Calculated properties

Calculations on Ta2Se in P4/nmm with r²SCAN+D3(BJ) yield a density of states within about 0.4 eV of the Fermi energy of 0.544 states/eV per atom.